According to r2SCAN+rVV10, SnTlAsTe₃ (P2₁/m, monoclinic) has a resistivity times mean free path along worst axis of 248 ×10⁻¹⁶ Ω m².

According to r2SCAN, Mg4Rh5Zn (P4/mmm) has a resistivity times mean free path along worst axis of 11.0 ×10⁻¹⁶ Ω m².

According to r2SCAN+rVV10, Bi₂BaSb (C2/m, monoclinic) has a resistivity times mean free path along worst axis of 92.0 ×10⁻¹⁶ Ω m².

According to r2SCAN, Au₃Cu₄Mg₂ (C2/m, monoclinic) has a resistivity times mean free path along worst axis of 12.9 ×10⁻¹⁶ Ω m².